Crystal, Method, Remark, Thermochemical threshold energy at 0 K [eV]
gas-phase dissociative ionization e⁻ + RhCp(CO)2 → Rh(CO)2⁺ + Cp + 2 e⁻, ωB97M-V//ωB97X-D3(BJ), not checked against measurements; a ground state's spin is unsure, 11.39